Computed values

Compound  Symmetry  Case  Theory  Result
SrCaPd<sub>2</sub>Ag<sub>2</sub>  Imm2  -  DFT (r2SCAN)  near-Fermi-level density of states (DOS, window half-width ≈ 0.4 eV) 0.326 states/eV per atom; G<sub>VRH</sub> 28.86 GPa; Young's modulus (Voigt–Reuss–Hill average) 76.88 GPa; energy of mixing ΔE<sub>mix</sub> (reference states: CaPdAg and SrPdAg, both in space group Imma) 3.921 meV per atom; Poisson's ratio (Hill) 0.332; polycrystalline longitudinal sound velocity 3.950 km s⁻¹
WCrB  Pnma  neutral antisite Cr on the W sublattice (Cr<sub>W</sub>), 24-atom cell  r2SCAN+rVV10  near-Fermi-level density of states (DOS, window half-width ≈ 0.4 eV) 0.639 states/eV per atom
Ag<sub>2</sub>ZnAsSe<sub>2</sub>S<sub>2</sub>  C2  -  DFT (r2SCAN)  near-Fermi-level density of states (DOS, window half-width ≈ 0.4 eV) 0.301 states/eV per atom; energy of mixing ΔE<sub>mix</sub> (reference states: Ag<sub>2</sub>ZnAsS<sub>4</sub> and Ag<sub>2</sub>ZnAsSe<sub>4</sub>, both in space group I-4) 3.493 meV per atom
Zr<sub>2</sub>TiRh<sub>3</sub>  Immm  neutral Zr self-interstitial (Zr<sub>i</sub>), 36-atom cell  hybrid DFT (HSE06)  near-Fermi-level density of states (DOS, window half-width ≈ 0.4 eV) 0.405 states/eV per atom
NaBaNb2O6  Cmmm  -  MS-PBEl  near-Fermi-level density of states (DOS, window half-width ≈ 0.4 eV) 0.181 states/eV per atom
Mg<sub>2</sub>RhGa  P6<sub>3</sub>/mmc  neutral antisite Ga on the Rh sublattice (Ga<sub>Rh</sub>), 32-atom cell  DFT-PBEsol  near-Fermi-level density of states (DOS, window half-width ≈ 0.4 eV) 0.427 states/eV per atom
Ta<sub>3</sub>Pt  Pm-3n  neutral missing Ta atom (v<sub>Ta</sub>), 32-atom cell  r2SCAN+D3(BJ)-ATM  near-Fermi-level density of states (DOS, window half-width ≈ 0.4 eV) 0.785 states/eV per atom
WMoPtAl9  P312  -  WC  near-Fermi-level density of states (DOS, window half-width ≈ 0.4 eV) 0.471 states/eV per atom
La<sub>8</sub>PtPd<sub>5</sub>  I-4  Au incorporated on the Pd sublattice (Au<sub>Pd</sub>) (site 1 of 2), 1 in 10  v2-sregTM  near-Fermi-level density of states (DOS, window half-width ≈ 0.4 eV) 1.030 states/eV per atom
AlPt13Pd2  Amm2  close pair  DFT-PBEsol  near-Fermi-level density of states (DOS, window half-width ≈ 0.4 eV) 1.218 states/eV per atom; pair binding energy (negative = bound) 0.144 eV
Ti<sub>3</sub>Cu<sub>2</sub>Al  P4/mmm  neutral antisite Ti on the Al sublattice (Ti<sub>Al</sub>), 24-atom cell  hybrid DFT (HSE06)  near-Fermi-level density of states (DOS, window half-width ≈ 0.4 eV) 0.776 states/eV per atom
WTi<sub>5</sub>C<sub>4</sub>Si<sub>2</sub>  P3m1  neutral missing Ti atom (v<sub>Ti</sub>) (site 5 of 5), 48-atom cell  AM05  near-Fermi-level density of states (DOS, window half-width ≈ 0.4 eV) 0.329 states/eV per atom
Fe<sub>3</sub>Pt<sub>2</sub>Ni<sub>5</sub>  P4/mmm  Al incorporated on the Ni sublattice (Al<sub>Ni</sub>) (site 2 of 3), 5% Al  DFT (r2SCAN)  near-Fermi-level density of states (DOS, window half-width ≈ 0.4 eV) 0.845 states/eV per atom; degree of spin polarisation around E<sub>F</sub> -55.44 %; M<sub>tot</sub> per cell 49.16 μ_B; largest local magnetic moment (spin contribution) 3.004 μ_B
V<sub>2</sub>PdNi  Cmmm  -  BLYP  near-Fermi-level density of states (DOS, window half-width ≈ 0.4 eV) 0.996 states/eV per atom
Ta<sub>2</sub>NbWSe<sub>8</sub>  Pmm2  N incorporated on the Se sublattice (N<sub>Se</sub>) (next to 1 Ta and 2 W), 1 in 16  hybrid DFT (HSE06)  near-Fermi-level density of states (DOS, window half-width ≈ 0.4 eV) 0.377 states/eV per atom
Sc<sub>2</sub>PdZn<sub>5</sub>  P2<sub>1</sub>/m  neutral missing Zn atom (v<sub>Zn</sub>) (10-fold site), 32-atom cell  HISS  near-Fermi-level density of states (DOS, window half-width ≈ 0.4 eV) 0.381 states/eV per atom
MnFeCo<sub>2</sub>Ni<sub>4</sub>  P4/mmm  Ru incorporated on the Co sublattice (Ru<sub>Co</sub>) (next to 4 Mn and 8 Ni), 1 in 8  DFT (r2SCAN)  near-Fermi-level density of states (DOS, window half-width ≈ 0.4 eV) 0.625 states/eV per atom; degree of spin polarisation around E<sub>F</sub> -38.21 %; largest local magnetic moment (spin contribution) 3.495 μ_B
AgCu2  Fd-3m  neutral Ag-on-Cu antisite, 48-atom cell  DFT (r2SCAN)  near-Fermi-level density of states (DOS, window half-width ≈ 0.4 eV) 0.275 states/eV per atom
La3Cu2Zn7  C2/m  -  DFT (r2SCAN)  near-Fermi-level density of states (DOS, window half-width ≈ 0.4 eV) 0.588 states/eV per atom
NbSn<sub>4</sub>S<sub>6</sub>Se<sub>4</sub>  P3m1  Br incorporated on the S sublattice (Br<sub>S</sub>) (site 2 of 6), 1 in 24  rVV10  near-Fermi-level density of states (DOS, window half-width ≈ 0.4 eV) 0.299 states/eV per atom
CaLaPt<sub>4</sub>Sn<sub>2</sub>  P-6m2  neutral Ca self-interstitial (Ca<sub>i</sub>), 32-atom cell  DFT (r2SCAN)  near-Fermi-level density of states (DOS, window half-width ≈ 0.4 eV) 0.414 states/eV per atom
La<sub>3</sub>PSe<sub>2</sub>  Immm  neutral missing La atom (v<sub>La</sub>) (site 1 of 2), 30-atom cell  DFT (r2SCAN)  near-Fermi-level density of states (DOS, window half-width ≈ 0.4 eV) 0.407 states/eV per atom
A15 V<sub>3</sub>Sn  Pm-3n  -  HSE12s  near-Fermi-level density of states (DOS, window half-width ≈ 0.4 eV) 0.844 states/eV per atom
CaGe2P2  R-3m  Sn substituting for Ge, 1 in 14  DFT (LDA)  near-Fermi-level density of states (DOS, window half-width ≈ 0.4 eV) 0.118 states/eV per atom
HfTa<sub>5</sub>C<sub>6</sub>  P-3m1  neutral missing Ta atom (v<sub>Ta</sub>) (site 2 of 3), 48-atom cell  DFT (r2SCAN)  near-Fermi-level density of states (DOS, window half-width ≈ 0.4 eV) 0.268 states/eV per atom
BaPtAuAs2  Cmme  Sr substituting for Ba, 1 in 6  OFR2  near-Fermi-level density of states (DOS, window half-width ≈ 0.4 eV) 0.301 states/eV per atom
K<sub>2</sub>NbSnO<sub>6</sub>  Fm-3m  Bi incorporated on the Nb sublattice (Bi<sub>Nb</sub>), 1 in 4  DFT-PBEsol  near-Fermi-level density of states (DOS, window half-width ≈ 0.4 eV) 0.499 states/eV per atom
Sr3Zn2Sn4  C2/m  Ge substituting for Sn (3-fold site), 1 in 12  DFT-PBEsol  near-Fermi-level density of states (DOS, window half-width ≈ 0.4 eV) 0.282 states/eV per atom
MnPt<sub>2</sub>Ag  P4/mmm  neutral antisite Pt on the Ag sublattice (Pt<sub>Ag</sub>), 32-atom cell  DFT-PBEsol  near-Fermi-level density of states (DOS, window half-width ≈ 0.4 eV) 0.704 states/eV per atom; M<sub>tot</sub> per cell 0.000 μ_B; largest local magnetic moment (spin contribution) 3.475 μ_B
TiVCrMn  P4mm  Fe incorporated on the Mn sublattice (Fe<sub>Mn</sub>), 1 in 8  hybrid DFT (HSE06)  near-Fermi-level density of states (DOS, window half-width ≈ 0.4 eV) 0.785 states/eV per atom
La<sub>4</sub>Bi<sub>2</sub>AsN<sub>2</sub>  C2/m  -  HISS  near-Fermi-level density of states (DOS, window half-width ≈ 0.4 eV) 0.240 states/eV per atom
Cr<sub>3</sub>Si  Pm-3n  Ag incorporated on the Si sublattice (Ag<sub>Si</sub>), 1 in 8  DFT-PBEsol  near-Fermi-level density of states (DOS, window half-width ≈ 0.4 eV) 0.685 states/eV per atom